Q: What does r2SCAN give for MnFe3Co (P4/mmm)?
A: The calculated energy gap is 0.00 eV.

Q: What does PBE give for KI₃ (#119)?
A: The calculated energy gap is 1.11 eV.

Q: What does HSE06 give for LuRuO₄ (#14)?
A: The calculated energy gap is 1.54 eV.

Task: estimate the HSE06 result for RbAgBr3 (I4/mmm).
Answer: calculated energy gap 0.00 eV

Task: estimate the HSE06 result for Mg₂MnH₇ (#44).
Answer: calculated energy gap 3.58 eV

Q: What does HSE06 give for CaSbF7 (Imma)?
A: The calculated energy gap is 6.34 eV.

Q: What does PBE0 give for BeCO₃ (#91)?
A: The calculated energy gap is 8.95 eV.

Task: estimate the r2SCAN+rVV10 result for Cs₂ScGaBr₆ (#225).
Answer: calculated energy gap 2.56 eV